Calculated properties

We ran PBEsol on HSE06 geometries on a N vacancy neighboring Al-site Y in wurtzite aluminium nitride (charge -2, spin 1/2, about Cs symmetry, nucleus: Al with 3 N at 1.93 to 1.98 Å, 2.8 Å from the atom with the most spin) (remark: the isotropic part lacks core polarization) and found that its isotropic ²⁷Al hyperfine coupling a is -33.0 MHz and its axial ²⁷Al hyperfine coupling b (A∥ = a + 2b) is -2.95 MHz.

When Al-site Ag in corundum (aluminium oxide) (charge 0, spin 1, about C3 symmetry, nucleus: Al with 6 O at 1.85 to 1.97 Å, 2.84 Å from the atom with the most spin, mean of 3 alike) is calculated with DD-PBE0 on HSE06 geometries (remark: the isotropic part lacks core polarization), the isotropic ²⁷Al hyperfine coupling a is -4.56 MHz and the axial ²⁷Al hyperfine coupling b (A∥ = a + 2b) is 0.47 MHz.